{"compound": "hydroxylated monoclinic HfO2(001), with 7.6 bridging OH per nm²", "system": "surface Hf atom (bonded to 6 O, and to N of the adsorbate; 1.1 Å below the adsorbate-free surface's top heavy atom) beside intact adsorbed N2H4, coverage 0.95 per nm²", "method": "r2SCAN ΔSCF on r2SCAN+rVV10 geometries", "remark": "its lab check passed, but had no case like this; less sure for a transition metal in a compound", "ΔEB(Hf 4f7/2) relative to the substrate line [eV]": -0.01, "Hf 4f7/2 BE shift from the substrate line (initial-state part only) [eV]": -0.22, "final-state term of ΔEB(Hf 4f7/2) relative to the substrate peak [eV]": 0.21}